{"compound": "isolated slab with 8 metal-atom layers built from bulk ferroelectric Pca21 ZrO2 in the (001) orientation", "system": "polar axis c, with 1 × (OH⁻ added on the positive face and H⁺ added on the negative face) per 27 Å² cell", "method": "one-shot HSE06 on r2SCAN+rVV10 orbitals and geometries", "remark": "not checked against measurements; sensitive to the arrangement of H; the k-mesh can miss a band edge", "depth of the bulk conduction band minimum below the vacuum level of the positive polar face [eV]": 1.97, "χ (bulk CBM, P⁻ surface) [eV]": 1.84}
{"compound": "isolated slab with 4 metal-atom layers built from bulk ferroelectric Pca21 Hf0.5Zr0.5O2 in the (101) orientation", "system": "polar axis c, Hf and Zr in alternate planes, 1×2 cell, with 1 × (O²⁻ added on the positive face and O²⁻ taken off on the negative face) per 74 Å² cell", "method": "r2SCAN+rVV10", "remark": "not checked against measurements; it may have no barrier to the lower form; only metastable; the k-mesh can miss a band edge", "depth of the bulk conduction band minimum below the vacuum level of the positive polar face [eV]": 2.22, "χ (bulk CBM, P⁻ surface) [eV]": 2.04}